Calculations on rhombohedral LaIrAl2 [R3m, rhombohedral] with WC yield an average DOS within approximately ±0.4 eV of the Fermi level of 0.704 states/eV per atom.
With HLE17, we obtain for AgSbH6 [Fm-3m] an average DOS within approximately ±0.4 eV of the Fermi level of 0.125 states/eV per atom.
With HSE, we obtain for tetragonal MnFe2ZnN [P4/mmm, tetragonal] an average DOS within approximately ±0.4 eV of the Fermi level of 0.254 states/eV per atom, a spin polarisation in the vicinity of the Fermi level of -55.01 % and a largest local magnetic moment (spin contribution) of 3.485 μ_B.
Calculations on the neutral Sc vacancy (V_Sc) in cubic Sc6Al2N [Fm-3m, cubic] (periodic cell with 36 atoms) with HSE yield an average DOS within approximately ±0.4 eV of the Fermi level of 0.667 states/eV per atom.